First-principles data

| compound | system | method | remark | stable charge state at the VBM of amorphous InGaZnO₄ [e] | stable charge state with the Fermi level at the conduction band minimum of a-InGaZnO₄ [e] |
|---|---|---|---|---|---|
| interstitial Cl near the a-Al₂O₃/a-InGaZnO₄ interface | at a depth of 0.9 Å in amorphous InGaZnO₄ from interface 1, first shell of 1 Ga + 1 Zn for defect charge +1 and 1 Ga + 1 Zn for -1 | r²SCAN | one site in one model; shallow levels aren't counted; includes a wider rearrangement of the stack; the defect moves or rebonds away from this site | 1 | -1 |
| V_O–Cl complex near the a-HfO₂/a-InGaZnO₄ interface | 5.7 Å from interface 1 on the amorphous HfO₂ side | HISS | one site in one model; shallow levels aren't counted; the passivant doesn't stay bonded at the defect; includes a wider rearrangement of the stack; its depth differs with its charge | 3 | 1 |
| In on Si's site near the interface of amorphous SiO2 on amorphous InGaZnO4 | 0.3 Å into the amorphous SiO2 from interface 2, at a site bonded to 4 O | r²SCAN | one site in one model; shallow levels aren't counted | 0.00 | -1 |